DFT results

According to r2SCAN, CrH₂Li [P4/mmm] has a formation enthalpy of -0.03 eV atom⁻¹.
At the r2SCAN+rVV10 level, CsO₂Tl [R3̄m] shows a formation enthalpy of -1.14 eV atom⁻¹.
According to r2SCAN+D4, Bi₂O₂Se [I4/mmm] has a net spin moment of 0.00 μ_B/atom.
According to a study of an altermagnet's splitting in HSE06 (with r2SCAN's k-mesh correction), NaPr2OsO6 [P21/c] (remark: from a coarse k-mesh) has a HSE06 mean altermagnetic band splitting of 0.015 eV.
At the r2SCAN level, B₂CrTiV [P4₂/mnm] shows a formation enthalpy of -0.69 eV atom⁻¹.
At the HSE06 level, Pd2BrCl3 [P-1] shows a theoretical direct band gap of 2.14 eV.
According to r2SCAN+U, Fe₅LiO₈ [P6₃mc] has a net spin moment of 0.36 μ_B/atom. In the lab, Li0.5Fe2.5O4 (alloy, spinel) shows a saturation moment per atom of 0.371 μB.
At the r2SCAN+U level, F₅Mn₂ [C2] shows a maximum local moment m_max of 4.04 Bohr magnetons, a net magnetization of 0.00 T and an energy by which FM order is favored over the best competing order of -10 meV per magnetic atom.
According to r2SCAN, Ir₃Np [Pm3̄m] has a cell volume per atom of 16.5 Å3/atom.
At the r2SCAN level, AlF₅Tl₂ [P4/mbm] shows a net spin moment of 0.00 μ_B/atom.
According to HSE06, KO₇ScTa₂ [I4̄m2] has a cell volume per atom of 12.9 Å3/atom.
According to r2SCAN, FeScSi [Pnma] (nonmagnetic calculation) has a ρ_calc of 4.93 g cm⁻³, a cohesive energy per atom of 4.97 eV atom⁻¹ and a density of states at the Fermi level of 1.126 per eV per atom.
According to r2SCAN, Nb₆O₁₁Si₂ [P3̄m1] has a cell volume per atom of 11.4 Å3/atom.
At the HSEsol level, BaRaSe₆Ti₂ [Pmc2₁] (nonmagnetic calculation) shows a cell volume per atom of 25.8 Å3/atom.
According to r2SCAN+rVV10, Be₂F₅Na [Cm] has a theoretical E_gap of 7.20 eV.
At the r2SCAN level, YMnRuO6 [P-31c] shows a net spin moment of 0.00 μ_B/atom.
According to r2SCAN, Fe4GaN5 [I-4] has a cell volume per atom of 11.2 Å3/atom.
According to r2SCAN+U, Cl₃CoIn [Pnma] has a formation enthalpy of -0.99 eV atom⁻¹.
At the r2SCAN level, F₆HgPd₂ [R3] shows a theoretical E_gap of 1.33 eV.
At the PBE level, BCuNb₂S₂ [P3m1] shows a ρ_calc of 5.92 g cm⁻³, a signed distance to the hull of all other phases (positive above) of 105 meV atom⁻¹, a cohesive energy per atom of 5.73 eV atom⁻¹ and a density of states at the Fermi level of 0.22 per eV per atom.
At the LAK level, CsKNaP [P6̄m2] shows a cell volume per atom of 34.8 Å3/atom.
According to PBE, MnO₄Se [Cmcm] has a formation enthalpy of -0.91 eV atom⁻¹.
According to r2SCAN+U, LiCoP2O7 [C2] has a maximum local moment m_max of 3.07 Bohr magnetons, a net magnetization of 0.00 T and an energy by which FM order is favored over the best competing order of -27 meV per magnetic atom.
At the r2SCAN+rVV10 level, Cl₅Cs [I4/mmm] shows a net spin moment of 0.00 μ_B/atom.